Simulation summary

crystal	system	functional	remark	result
film of Mn5Si3-type pentatitanium trisilicide (10-10) on cubic lead telluride (110)	-	r2SCAN+rVV10	this method failed a lab check: work of separation	work of separation 1.89 J/m²
ZnSe0.6875Te0.3125/Ge on GaAs(110)	-	HSE06 + spin-orbit coupling	-	hole barrier from the first layer into the second -0.994 eV; calculated first layer's gap 1.943 eV; calculated second layer's gap 0.711 eV
film of cubic rhodium silicide (100) on cubic yttrium nitride (100)	-	r2SCAN+rVV10	this method failed a lab check: work of separation	work of separation 2.24 J/m²
film of ruthenium on InGaP2(001)	-	r2SCAN	-	interface energy 0.63 J/m²
Al-terminated Ti2AlC(0001) covered by CuPd(110)	-	r2SCAN+rVV10	this method failed its lab check	work of separation 4.01 J/m²; work of adhesion (at most twice the metal's surface energy) 3.90 J/m²; contact angle 0 degrees
film of cubic indium phosphide (110) on bixbyite dysprosium oxide (110)	-	r2SCAN+rVV10	-	work of separation 0.75 J/m²; shortest distance across 2.17 Å; interface dipole 1.74 eV
film of tetragonal ditungsten boride (101) on cubic cadmium telluride (110)	-	r2SCAN+rVV10	-	shortest distance across 2.35 Å; interface dipole 0.34 eV
Re-terminated rhenium diboride (0001) covered by ruthenium(0001)	-	r2SCAN+rVV10	-	work of separation 5.44 J/m²; work of adhesion (at most twice the metal's surface energy) 5.44 J/m²; spacing 2.30 Å
film of ZrCu5 on germanium(001)	-	r2SCAN with HSE06 band edges	this method failed its lab check	electron barrier 0.29 eV; hole barrier 0.36 eV
film of hafnium disilicide on AlGaN2(000-1)	-	r2SCAN	-	interface energy 0.20 J/m²
α-FeSi2 on Si(111), with segregated As	-	r2SCAN with HSE06 band edges	this method failed its lab check	electron barrier 0.50 eV; hole barrier 0.62 eV
Rh2Si on Si(001), with segregated Al	-	r2SCAN with HSE06 band edges	this method failed its lab check	electron barrier 0.65 eV; hole barrier 0.47 eV
Al0.4375Ga0.5625As0.75P0.25/Al0.5625Ga0.4375As on GaAs(001)	-	HSE06 + spin-orbit coupling	-	electron barrier from the first layer into the second 0.072 eV; hole barrier from the first layer into the second -0.010 eV; calculated first layer's gap 1.894 eV; calculated second layer's gap 1.956 eV
Fm-3m ZrO2(111) on R-3m NaScO2(0001)	-	r2SCAN+rVV10 with HSE06 band edges	-	valence offset (film less substrate) -3.88 eV; conduction offset (film less substrate) -4.67 eV
film of cubic barium fluoride (111) on cubic zirconium nitride (100)	-	r2SCAN+rVV10	this method missed its lab check	electronic permittivity of the film along the normal 2.31
nickel monosilicide (011) covered by gold(001)	-	r2SCAN+rVV10	-	work of separation 2.59 J/m²; work of adhesion (at most twice the metal's surface energy) 2.59 J/m²; contact angle 30 degrees; spacing 1.74 Å
film of ZrW2 on diamond(111)	-	r2SCAN with HSE06 band edges	this method failed its lab check	electron barrier 3.98 eV; hole barrier 1.32 eV
crystalline Hf3ScN4 on amorphous Al2O3 with 4.5 O/nm² between them	-	r2SCAN with HSE06 band edges	a learned potential made the glass; doubtful	hole barrier 4.009 eV
cubic scandium nitride (100) with a cubic cadmium selenide (100) overlayer	-	r2SCAN+rVV10 with HSE06 band edges	-	valence offset (film less substrate) -0.76 eV; conduction offset (film less substrate) -0.29 eV
ML antimony telluride/ruthenium dioxide (110) interface	-	r2SCAN+rVV10	the sheet didn't stay whole	unrelaxed work of separation 0.586 J/m²; spacing 2.02 Å; work function of the contact 5.489 eV; change of vacuum level on adding the sheet -0.713 eV
tetragonal manganese dioxide (101) with an orthorhombic Sr2Sn(001) overlayer	-	r2SCAN+rVV10 with HSE06 band edges	-	valence offset (film less substrate) 1.66 eV; conduction offset (film less substrate) 0.42 eV
tantalum hemicarbide (01−11) covered by AgMg(110)	-	r2SCAN+rVV10	-	work of separation 2.33 J/m²; work of adhesion (at most twice the metal's surface energy) 2.18 J/m²; contact angle 0 degrees; spacing 2.26 Å
orthorhombic ScAlN2(110) [wurtzite (10-10)] with a tetragonal lanthanum copper oxyselenide (102) overlayer	-	r2SCAN+rVV10 with HSE06 band edges	-	valence offset (film less substrate) 0.94 eV; conduction offset (film less substrate) -0.65 eV
Bi in place of Ge at the interface of NiGe(010) on Ge(001)	1.55×10¹⁴ per cm²	r2SCAN	the Fermi level reaches a band edge; an idealized interface; this method failed its lab check	electron barrier 0.23 eV; hole barrier 0.13 eV
film of cubic TmAu(110) on body-centered cubic tungsten(110)	-	r2SCAN+rVV10	-	work of separation 3.43 J/m²; shortest distance across 2.85 Å; contact potential -1.51 eV
La0.5Bi0.5GaO3/YScO3 on La0.5Bi0.5GaO3(001)	-	a dielectric-dependent hybrid + spin-orbit coupling	this method failed a lab check: barrier for electrons	electron barrier from the first layer into the second 2.115 eV
amorphous Si0.9Lu0.1O1.95 on Si	-	dielectric-dependent PBE0	a learned potential made the glass; this method failed its lab check	calculated insulator gap 8.909 eV
Sn0.03125Si0.96875/Ge0.625Si0.375 heterojunction (substrate: Si(110))	-	HSE06 + spin-orbit coupling	-	electron barrier from the first layer into the second 0.154 eV; hole barrier from the first layer into the second -0.527 eV; calculated first layer's gap 0.948 eV; calculated second layer's gap 0.575 eV
crystalline Ti3Ta on an alumina substrate, with 4.5 interfacial O atoms per nm²	-	r2SCAN with HSE06 band edges	a learned potential made the glass; doubtful	hole barrier 4.486 eV
GaP0.1875As0.8125/GaP0.75As0.25 heterojunction (substrate: GaP0.1875As0.8125(001))	-	HSE06 + spin-orbit coupling	-	electron barrier from the first layer into the second 0.045 eV; hole barrier from the first layer into the second 0.168 eV; calculated first layer's gap 1.554 eV; calculated second layer's gap 1.767 eV
hafnium triselenide/zirconium disulfide van der Waals heterostructure	-	r2SCAN+rVV10 with HSE06 band edges	this method failed a lab check: barrier for holes	hole barrier from the lower sheet into the upper -1.253 eV
film of hexagonal zinc oxide (10-10) on wurtzite-derived Zn2PN3(100)	-	r2SCAN+rVV10	-	work of separation 1.34 J/m²; shortest distance across 1.99 Å; interface dipole 0.21 eV